DFT results

Formula	System	Theory	Ground-state Bader charge of Si [e]	Si Bader charge variation ΔQ with respect to the perfect lattice [e]
alpha-quartz SiO2	Sc-for-Si substitution, charge -1, atom: Si with 4 O at 1.58 to 1.64 Å, 3.2 Å from the defect	DFT (r2SCAN)	3.21	-0.02